Compound  Case  Method  Remark  Result
heavily doped InP (F-43m) with 1.56% substitution of P by Sn ([Sn] = 3.1×10²⁰ cm⁻³)  ordered neutral dopants, r2SCAN+rVV10 lattice parameters of the pristine host, spin-orbit coupling neglected  TASK on r²SCAN geometries  not checked against measurements; its carriers are neither clearly free nor bound; the valence band edge is ill-defined  computed mean energy of the minority-spin in-gap impurity band above the valence band maximum 0.25 eV; computed lower edge of the minority-spin impurity band in the gap relative to the VBM 0.14 eV; computed top of the minority-spin in-gap impurity band relative to the VBM 0.36 eV; filling fraction of the minority-spin dopant-induced band in the bandgap 55 %; Sn-projected weight of the in-gap impurity band (minority spin) 24 %; contribution of the atoms neighboring Sn to the minority-spin in-gap impurity band 18 %
substitutionally Mo-doped MgZnO2 (Pmc21, 12.5% of Zn sites, 2.6×10²¹ cm⁻³)  ordered alloy, neutral dopants (periodic supercell), pristine r2SCAN lattice, site symmetry Cs, spin-orbit coupling excluded  LAK on r²SCAN geometries  not checked against measurements; the host is distorted throughout the cell; another form is close in energy, and other methods may prefer it; the valence band edge is ill-defined  computed mean energy of the minority-spin in-gap impurity band above the valence band maximum 1.79 eV; computed lower edge of the minority-spin impurity band in the gap relative to the VBM 1.29 eV; computed top of the minority-spin in-gap impurity band relative to the VBM 1.97 eV; filling fraction of the minority-spin dopant-induced band in the bandgap 100 %; Mo-projected weight of the in-gap impurity band (minority spin) 3 %; contribution of the atoms neighboring Mo to the minority-spin in-gap impurity band 2 %